According to r2SCAN, Y3GeSe2 in Immm has an interband ε2 (3 eV) of 7.7 and an interband ε2 (5 eV) of 7.2.
At the r²SCAN shifted to the HSE06 gap level, orthorhombic copper metagermanate shows a refractive index at 589 nm (along a) of 1.83, a refractive index at 589 nm (along b) of 2.01 and a refractive index at 589 nm (along c) of 1.86.
At the r2SCAN level, the 155Gd Mössbauer spectrum of CeGdCl3 in C2/m shows an isomer shift against a source in SmPd3 (Gd) of 0.55 mm/s, a quadrupole coupling (Gd) of -1.72 mm/s, a field gradient Vzz (Gd) of -3.90 ×10²¹ V/m² and a field gradient's asymmetry (Gd) of 0.43.
At the r²SCAN+rVV10 level, NbFeSe2 in P21/c shows an elastic constant (C44) of 40.6 GPa, an elastic constant (C55) of 36.3 GPa, an elastic constant (C66) of 12.9 GPa, an elastic constant (C15) of -12.9 GPa, an elastic constant (C25) of -7.2 GPa and an elastic constant (C35) of -41.2 GPa.
At the r2SCAN level, Au9Ag2Ge in P4/mmm shows a reflectance (450 nm) of 54 %, a reflectance (550 nm) of 68 %, a reflectance (633 nm) of 75 % and a reflectance (650 nm) of 75 %.
According to r2SCAN, IrNi2Ta in Amm2 has an interband ε2 (3 eV) of 25 and an interband ε2 (5 eV) of 12.
According to r2SCAN, AlCoNb in P-62m has a quadrupole coupling size (Al) of 5.25 MHz and a highest NQR line (Al) of 1.58 MHz.
At the r2SCAN level, CaAsF7 in P-1 shows a volume of 12.5 Å³ per atom.
At the r2SCAN level, In2Zn3La2 in C2/m shows an electrons per atom (filled shells, La 5d) of 2.4, a band centre from the Fermi level (filled shells, La 5d) of -1.76 eV, an electrons per atom (filled shells, La 4f) of 0.1, a band centre from the Fermi level (filled shells, La 4f) of -1.16 eV, an electrons per atom (filled shells, Zn 3d) of 9.9 and a band centre from the Fermi level (filled shells, Zn 3d) of -7.28 eV.
At the r2SCAN level, GaZnAg2 in Fm-3m shows a colour CIELAB (L*) of 88, a colour CIELAB (a*) of 1, a colour CIELAB (b*) of -2 and a colour CIELAB (C*) of 3.
At the r2SCAN level, KGdCO3F2 in Fddd shows a gap slope with pressure of 67.2 meV/GPa, a computed gap slope with log volume of -5.20 eV, a computed least direct gap slope with log volume of -5.49 eV, a log moment slope with log volume of 0.01 and a hydrostatic bulk modulus of 77.3 GPa.
According to r2SCAN, La6RhIr2Au in R3 has an absorption of a small sphere in water (400 to 700 nm) of 17 μm²/μm³ and an absorption of a small sphere in water (700 to 1350 nm) of 6.6 μm²/μm³.
At the r2SCAN level, ZnCu2Sc6 in Immm shows an absorption of a small sphere in water (400 to 700 nm) of 23 μm²/μm³ and an absorption of a small sphere in water (700 to 1350 nm) of 5.4 μm²/μm³.
At the r2SCAN level, CrNi3Te4 in P-43m shows a net magnetic moment of 0.00 μB per atom.
At the r2SCAN level, Pt2ZnK2O6 in C2/m shows a formation energy of -1.23 eV per atom.
At the r²SCAN+rVV10 level, Ac2LaRb3Te6 in C2/m shows a mean Bader charge (Rb) of 0.79 e, a mean Bader charge (La) of 1.78 e, a mean Bader charge (Ac) of 1.92 e and a mean Bader charge (Te) of -1.33 e.
According to r²SCAN+rVV10, Ce3Rb3GeS8 in R-3m has a quadrupole coupling size (Ge) of 6.21 MHz and a highest NQR line (Ge) of 1.03 MHz.
According to r2SCAN, NpMgNa2S4 in P2/m has a net magnetic moment of 0.00 μB per atom.
At the r2SCAN level, Ce2PaNp3P6 in C2/m shows a net magnetic moment of 0.00 μB per atom.
According to r2SCAN, Sc2Cu3Ga in Fmmm has a width of hyperbolic range of 0.00 eV and a mean interband ε2 from 800 to 2500 nm of 39.
According to HSE06, WTiMnO6 in P-31c has a sizes of the largest moments within atomic spheres (Mn) of 4.30 μB.
At the r²SCAN+U level, K2Fe(SO4)2·6H2O in P21/c shows an energy above hull of 0.0 meV/atom and a density of 2.20 g/cm³. When it is measured, the density is 2.169 g/cm³ (monoclinic).
According to r2SCAN, InAuHf4N2 in P-6m2 has an interband ε2 (3 eV) of 13 and an interband ε2 (5 eV) of 6.8.
According to r²SCAN+rVV10, Sb16Te3 in R-3m has a shear modulus of 25.5 GPa, a Young's modulus of 62.8 GPa, a Poisson ratio of 0.23, a density of 6.55 g/cm³, a hydrostatic bulk modulus of 35.7 GPa and a universal anisotropy index of 3.1.